First-principles data

At the MACE-MPA-0 (machine-learned potential) level, HfCdNa2Se2Te2 (space group Fmm2) shows a bulk elastic modulus of 23 GPa.

According to PET-OMAD-S (machine-learned potential), AuNiMg2 (space group Fm-3m) has a cell volume per atom of 15.4 Å³ per atom.

At the vdW-DF-cx level, AuCs2Br (space group Fm-3m) shows a lowest optical phonon frequency at Γ (imaginary shown as negative) of 56.88 cm-1.

According to r²SCAN, Al2ZnNiEu (space group I4mm) has a calculated energy gap of 0.00 eV.

At the WC level, AuCuGa2O4 (space group P-6m2) shows an enthalpy of formation of -1.30 eV per atom.

At the WC level, InAu2 (space group Fd-3m) shows an enthalpy of formation of -0.03 eV per atom.

At the HSE06 level, Ir2PdGa (space group P4/mmm) (on the lattice of Ir2NiGa) (remark: without LO-TO splitting) shows a highest phonon wavenumber at q = 0 (without LO–TO splitting) of 292 cm-1.

At the HLE17 level, NaScPb2O6 (space group R3) shows a calculated energy gap of 1.26 eV.

According to HISS, TiZrOSe (space group P-6m2) has a density of states within about 0.2 eV of the Fermi energy of 0.523 states/eV per atom.

According to PBEsol, Au2Ti (space group I4/mmm) (+2.4% [100] uniaxial strain) has a calculated energy gap of 0.00 eV.

At the r²SCAN level, anti-CdI2-type Ti2O (remark: without LO-TO splitting) shows a highest phonon wavenumber at q = 0 (without LO–TO splitting) of 498 cm-1.

According to r²SCAN, GaNb2C (space group R3m) has a unit-cell parameter a of 3.115 Å, a c of 20.57 Å, a volumetric mass density of 7.709 g/cc and a ⟨d_NN⟩ of 2.343 Å. In the lab, GaNb2C (P63/mmc) shows a density of 7.73 g/cm³.